First-principles data

Q: What does r2SCAN+D3(BJ) give for RhSb3Se8 (space group R-3m)?
A: The formation energy per atom is -0.29 eV atom⁻¹.

Task: estimate the SOGGA result for a (10-10)-oriented surface of YbZnSn (space group P63mc) (8.0 Å thick film).
Answer: work function 4.24 eV